DFT results

## Na2Sr3PaSe6 in C2/m
r2SCAN+rVV10 results
energy separation to the next valence band of the same spin: 1.72 eV
energy offset to the valence-band maximum of the other spin channel: 1.64 eV

## Ca3Mn2O7 in Cmcm
r2SCAN+U results
energy separation to the next valence band of the same spin: 0.00 eV